DFT results

PoSe in P4/mmm by PBEsol+SOC (remark: doubtful: it includes the strain energy of another functional's geometry) → energy of mixing from Po and Se in the Pm-3m structure -20.05 meV/atom